DFT (r2SCAN) predicts that YSc$_2$Zr (C2/m, #12) has a zz component of the Y electric-field-gradient tensor in its principal axis system of 3.67 ×10²¹ V/m², an asymmetry parameter η of the Y EFG tensor of 0.58, a zz component of the Zr electric-field-gradient tensor in its principal axis system of -4.65 ×10²¹ V/m², an asymmetry parameter η of the Zr EFG tensor of 0.78, an absolute value of eQV_zz/h at the zirconium nucleus of 19.8 MHz and a Zr NQR frequency ν$_{NQR}$ (highest line) of 5.42 MHz. DFT (r2SCAN) gives La$_2$Cu$_2$Ag (P4/mbm, #127) a volume of 23.3 Å3/atom.